Simulation summary

Task: estimate the DFT-LDA result for AgBSe2 (space group I-42d) (remark: doubtful).
Answer: hole mass (harmonic mean over directions) 0.347 m_e

Q: What does r2SCAN meta-GGA give for MgCd2Sn (space group #123)?
A: The lowest optical phonon at the zone centre (negative if imaginary) is 59.76 cm⁻¹.

Q: What does HSE06 hybrid DFT give for InAlPAs (space group R3m) (-1% biaxial strain in the (0001) plane)?
A: The theoretical smallest direct gap is 2.115 eV.

Q: What does HSE06 hybrid DFT give for Ba2RuAlO6 (space group #225) (shear strain of +4.5% between the [110] and [001] directions) (remark: not the ground state)?
A: The net magnetic moment is 0.30 μB/atom.

Q: What does DFT (PBEsol) give for CaBi2O6 (space group #162) (under biaxial strain of +1% in the (0001) plane, other dimensions fixed)?
A: The energy relative to the unstrained cell is 2.573 meV/atom and the mean in-plane stress, positive in tension is 2.742 GPa.

Q: What does PET-MAD-S 1.6 (machine-learned potential) give for Pt3Ag2Cu (space group #164) (uniaxially strained by +2% along [11-20]) (remark: without LO-TO splitting)?
A: The highest zone-center phonon frequency is 236 cm-1.

Task: estimate the HLE17 result for PtCo2Pd (space group P4mm) (on the lattice of FeCo2Pd).
Answer: net magnetic moment 1.02 μB/atom

Task: estimate the r2SCAN+D3(BJ) result for aluminium monotelluride (AlTe) (space group #12).
Answer: volume 31.5 Å³/atom

Task: estimate the HSE06 hybrid DFT result for SrZn2Cl4F2 (space group #12).
Answer: theoretical band gap 5.57 eV

Q: What does DFT (PBEsol) give for Au3Cu (space group #194)?
A: The formation energy is -0.02 eV/atom.
Experimentally, Au3Cu (phase not stated) has a formation enthalpy of -16.1 kJ/mol (298 K).

Q: What does spline MEAM (force field) give for hexagonal diamond Si (space group P63/mmc) (+2% biaxial strain in the (11-20) plane)?
A: The lowest optical phonon at the zone centre (negative if imaginary) is 146.3 cm⁻¹.

Task: estimate the HSE06 hybrid DFT result for LaRhGe (space group I41md) (remark: doubtful: it includes the strain energy of another functional's geometry).
Answer: formation energy -1.03 eV/atom